First-principles data

DD-PBE0 on HSE06 geometries run on corundum (Al2O3), V_O, charge -1, spin 1/2, about C1 symmetry, nucleus: Al with 5 O at 1.89 to 2.04 Å, with the most spin (remark: this charge is never the stable one) finished: quadrupole coupling eQVzz/h of ²⁷Al = -9.39 MHz, net spin on the atom (in its Voronoi cell) = 0.236 electrons